Computed values

formula  space group  case  functional  remark  result
V2PtAuNi8  P-4m2  -  DFT-PBEsol  -  density of electronic states g(E) within roughly 0.4 eV on either side of the Fermi level 1.043 states/eV per atom
rock-salt neptunium monosulfide  -  +2.4% biaxial strain in (001), no Poisson relaxation  DFT-PBEsol  doubtful  strain-induced change in total energy 19.73 meV per atom